First-principles data

According to r2SCAN, Y3AlO6 (R3) (at 9 GPa) has a mean electron mass of 0.72 electron masses.

At the r2SCAN level, monoclinic Pt₂GaSi (No. 11) shows a volume of 15.5 Å³ per atom.

At the TASK level, tetragonal Ba₄Hf₃Se₁₀ (No. 139) shows a theoretical band gap of 1.10 eV.

According to WC+U, LiFeSn2O6 (R3) (spins up-up-down) has a largest spin moment on one atom of 4.170 μB and an energy relative to the parallel start of -0.238 meV per Fe atom.

According to EAM (force field), wolfram (uniaxial strain ∥ [111]: -0.75%) has an energy relative to the unstrained cell of 1.174 meV/atom and a uniaxial stress, positive in tension of -3.309 GPa.

According to PBEsol, tetragonal TiNi₄Al₅ (No. 123) has a volume of 12.5 Å³ per atom.

At the r2SCAN+rVV10 level, rhombohedral Sc₄SeS₂ (No. 166) shows a volume of 19.6 Å³ per atom.

According to HSE06, tetragonal NaAgCrO₄ (No. 82) has a volume of 17.8 Å³ per atom.

According to SevenNet-l3i5 (machine-learned potential), Ag4BaAs2 (R-3m) has a bulk modulus of 53 GPa.

At the PBEsol level, cubic AuIF₆ (No. 225) (remark: doubtful) shows a mean distance to the nearest neighbour of 2.062 Å.

According to PBEsol, YIn2As3 (I4/mmm) has an energy of formation of -0.49 eV per atom.

According to PBEsol, rhombohedral CaSb₂RuO₆ (No. 146) (uniaxial strain ∥ [0001]: -4.5%) has a lattice constant a of 5.797 Å, a lattice constant c of 13.92 Å, a density of 5.911 g/cm³, a mean distance to the nearest neighbour of 2.049 Å, a shortest distance from Ca to its first shell of neighbours of 2.194 Å and a longest distance from Ca to its first shell of neighbours of 2.386 Å.

At the PBEsol level, tetragonal Mn₂CoAl₃ (No. 123) (+3% (001) biaxial strain, out-of-plane dimension fixed) shows an energy relative to the unstrained cell of 23.95 meV/atom and a mean in-plane stress, positive in tension of 9.860 GPa.

According to PET-OMat-S (machine-learned potential), monoclinic Pd₃Pt₃Ge₈ (No. 6) (Pm chemical order, 50% hetero-pairs) has an energy relative to the P2/m order with 100% unlike pairs of 2.105 meV/atom.

According to GAM, orthorhombic AgHg₂InSe₄ (No. 42) has a volume of 31.9 Å³ per atom.

At the PET-OMat-S (machine-learned potential) level, Ta3CrAl2C2 (P3m1) shows an energy of formation of -0.44 eV per atom.